Computed values

substitutional gallium (Ga_Hf) near the interface in an amorphous HfO2-on-In3GaZn2O8 stack, both layers amorphous (site in the amorphous In3GaZn2O8 film, 0.1 Å off interface 1, CN = 6 (O)) was studied in TASK (remark: one site in one model; shallow levels aren't counted), where its q(EF = E_VBM), a-In3GaZn2O8 equals 1 e and its defect charge state with the Fermi level at the conduction band edge of amorphous In3GaZn2O8 equals -1 e. interstitial O atom in the vicinity of the a-Al2O3/a-In3GaZn2O8 interface (site 2.9 Å deep on the a-Al2O3 side of interface 2, coordination 2 Al + 1 In for q = +2, 2 Al + 1 Zn for q = -2) was studied in HSE06 (remark: one site in one model; shallow levels aren't counted; includes a wider rearrangement of the stack; the defect moves or rebonds away from this site; its depth differs with its charge), where its q(EF = E_VBM), a-In3GaZn2O8 equals 2 e and its defect charge state with the Fermi level at the conduction band edge of amorphous In3GaZn2O8 equals -2 e.